compound & space group & case & functional & remark & shortest Ti-Ti distance (among the unstrained crystal's neighbours, at the highest stress) [Å] & longest Ti-Ti distance (among the unstrained crystal's neighbours, at the highest stress) [Å] \\
\hline
Ti & P63/mmc & in shear on (0001) along [1-100], other stresses relaxed & r2SCAN meta-GGA & in r2SCAN the structure is unstable, or nearly so, even before it's strained & 2.68 & 3.19 \\